DFT results

DFT-LDA predicts that MoSn2Se3Te3 (P3m1, trigonal) has a DOS near EF (about ±0.2 eV) of 0.403 states/eV per atom.

DFT-LDA gives SnSi8C (R3m, rhombohedral) (at 6 GPa) a DOS near EF (about ±0.2 eV) of 0.152 states/eV per atom.